Calculations on a MoWNbSi6(100) slab in #42 (9.1 Å film) with DFT (PBEsol) yield a mean nearest-neighbour (NN) spacing of 2.558 angstrom, a height difference between the highest and lowest nuclei in the film of 6.999 angstrom and a closest atom–atom distance of 2.503 angstrom.

Calculations on the (11-20) surface of SrMg2Bi2 in P-3m1 (9.6 Å film) with DFT (PBEsol) yield a mean nearest-neighbour (NN) spacing of 2.981 angstrom, a height difference between the highest and lowest nuclei in the film of 7.549 angstrom and a closest atom–atom distance of 2.877 angstrom.

Calculations on a NbAs2(100) slab in #12 (16.4 Å film) with DFT (PBE) yield a mean nearest-neighbour (NN) spacing of 2.636 angstrom, a height difference between the highest and lowest nuclei in the film of 14.78 angstrom and a closest atom–atom distance of 2.507 angstrom.

With DFT (PBE), we obtain for the (11-20) surface of B2NP in R3m (10.2 Å film) a mean nearest-neighbour (NN) spacing of 1.645 angstrom, a height difference between the highest and lowest nuclei in the film of 9.562 angstrom and a closest atom–atom distance of 1.485 angstrom.

With DFT (PBEsol), we obtain for a Fe6Mn(001) slab in #12 (14.4 Å film) (remark: doubtful) a mean nearest-neighbour (NN) spacing of 2.365 angstrom, a height difference between the highest and lowest nuclei in the film of 13.16 angstrom and a closest atom–atom distance of 2.312 angstrom.

With DFT (PBE), we obtain for a Pb3SSe2(11-20) slab in #164 (8.7 Å film) a mean nearest-neighbour (NN) spacing of 2.819 angstrom, a height difference between the highest and lowest nuclei in the film of 6.513 angstrom and a closest atom–atom distance of 2.752 angstrom.

With DFT (PBEsol), we obtain for the (100) surface of rutile VO2 in P42/mnm (4.6 Å film) (remark: doubtful) a mean nearest-neighbour (NN) spacing of 1.780 angstrom, a height difference between the highest and lowest nuclei in the film of 4.226 angstrom and a closest atom–atom distance of 1.776 angstrom.

Calculations on a hexagonal MoP(11-20) slab (9.6 Å film) with DFT (PBEsol) yield a mean nearest-neighbour (NN) spacing of 2.404 angstrom, a height difference between the highest and lowest nuclei in the film of 8.278 angstrom and a closest atom–atom distance of 2.357 angstrom.

Calculations on a sheet of ordered InTe0.5S0.5 with DFT (PBEsol) yield a mean nearest-neighbour (NN) spacing of 2.600 angstrom, a separation of the outermost nuclei along the surface normal of 5.760 angstrom, a lattice parameter a of 6.995 angstrom, an average distance from Te to its 3 nearest neighbors of 2.814 angstrom and an average distance from S to its 3 nearest neighbors of 2.531 angstrom.

Calculations on the (001) surface of ZrB12 in Fm-3m (3.7 Å film) with DFT (PBEsol) yield a mean nearest-neighbour (NN) spacing of 1.747 angstrom, a height difference between the highest and lowest nuclei in the film of 2.464 angstrom and a closest atom–atom distance of 1.646 angstrom.

With DFT (PBE), we obtain for the (10-10) surface of wurtzite GaP in P63mc (13.5 Å film) a mean nearest-neighbour (NN) spacing of 2.348 angstrom, a height difference between the highest and lowest nuclei in the film of 11.64 angstrom and a closest atom–atom distance of 2.270 angstrom.

With DFT (PBEsol), we obtain for a Bi2Se3(100) slab in #62 (5.8 Å film) a mean nearest-neighbour (NN) spacing of 2.746 angstrom, a height difference between the highest and lowest nuclei in the film of 5.433 angstrom and a closest atom–atom distance of 2.673 angstrom.

With DFT (PBE), we obtain for a GaNi2HfAs(100) slab in #107 (5.7 Å film) a mean nearest-neighbour (NN) spacing of 2.410 angstrom, a height difference between the highest and lowest nuclei in the film of 4.774 angstrom and a closest atom–atom distance of 2.247 angstrom.

With DFT (PBE), we obtain for an AlGaPSb(11-20) slab in #160 (4.1 Å film) a mean nearest-neighbour (NN) spacing of 2.403 angstrom, a height difference between the highest and lowest nuclei in the film of 3.016 angstrom and a closest atom–atom distance of 2.316 angstrom.

With DFT-LDA, we obtain for the (001) surface of rock-salt NaF in Fm-3m (9.0 Å film) a mean nearest-neighbour (NN) spacing of 2.245 angstrom, a height difference between the highest and lowest nuclei in the film of 6.764 angstrom and a closest atom–atom distance of 2.242 angstrom.

With r²SCAN+D3(BJ), we obtain for a sheet of HgPbSe2 in #160 (3 layers) a mean nearest-neighbour (NN) spacing of 2.705 angstrom, a separation of the outermost nuclei along the surface normal of 21.31 angstrom and an average interlayer spacing of 8.095 angstrom.

Calculations on a sheet of As3Sb3Se4Te5 with DFT-LDA yield a mean nearest-neighbour (NN) spacing of 2.777 angstrom, a separation of the outermost nuclei along the surface normal of 6.823 angstrom, a lattice parameter a of 3.976 angstrom, a cell parameter along the b axis of 20.75 angstrom and an average distance from As to its 6 nearest neighbors of 2.797 angstrom.

With DFT (PBEsol), we obtain for a NiLaMg2(001) slab in #63 (4.1 Å film) a mean nearest-neighbour (NN) spacing of 2.689 angstrom, a height difference between the highest and lowest nuclei in the film of 3.110 angstrom and a closest atom–atom distance of 2.670 angstrom.

With DFT (PBEsol), we obtain for an Al2Hf4CN(11-20) slab in #164 (6.4 Å film) a mean nearest-neighbour (NN) spacing of 2.271 angstrom, a height difference between the highest and lowest nuclei in the film of 4.779 angstrom and a closest atom–atom distance of 2.066 angstrom.

Calculations on a NbNO(110) slab in #109 (9.7 Å film) with DFT (PBE) yield a mean nearest-neighbour (NN) spacing of 1.888 angstrom, a height difference between the highest and lowest nuclei in the film of 8.699 angstrom and a closest atom–atom distance of 1.854 angstrom.

Calculations on a ThSbTe(100) slab in #129 (8.8 Å film) with r2SCAN meta-GGA yield a mean nearest-neighbour (NN) spacing of 3.142 angstrom, a height difference between the highest and lowest nuclei in the film of 7.069 angstrom and a closest atom–atom distance of 3.014 angstrom.

With r²SCAN+D3(BJ), we obtain for a sheet of ordered InTe0.5Se0.5 in #8 (2 layers) a mean nearest-neighbour (NN) spacing of 2.711 angstrom, a separation of the outermost nuclei along the surface normal of 14.45 angstrom and an average interlayer spacing of 8.733 angstrom.

With DFT (PBE), we obtain for a (100) film of WMg (about 12 Å thick, with Zn for the outermost Mg) a mean nearest-neighbour (NN) spacing of 2.657 angstrom, a separation of the outermost nuclei along the surface normal of 9.828 angstrom and a nearest-neighbour separation between a substitutional atom and the host film of 2.651 angstrom.

Calculations on a sheet of MoSeTe in P63mc (2 layers) with PBE+D3(BJ) yield a mean nearest-neighbour (NN) spacing of 2.595 angstrom, a separation of the outermost nuclei along the surface normal of 10.10 angstrom and an average interlayer spacing of 6.603 angstrom.